formula & space group & case & method & remark & work function [eV] \\
\hline
Cu$_2$SeTe & Pmm2 & 2D sheet, thickness of 3 layers & PBE+D3(BJ) & doubtful & 5.1 \\